First-principles data

r2SCAN on r2SCAN+rVV10 geometries predicts that a Cl atom (bonded to Hf of the surface) of reacted WCl6 (split into Cl5W (on Hf and O) and Cl (on Hf)) on a-HfO₂ (6.7 OH/nm²) (coverage 0.84 per nm²) (remark: one small patch, and a learned potential made the glass; other products may be lower) has a Cl Bader charge (ground state) of -0.69 e, a final-state Bader charge of Cl, including the core-hole charge of 0.05 e and a ΔN_Bader of the adsorbate (core-hole state minus ground state, overestimates charge transfer) of 0.14.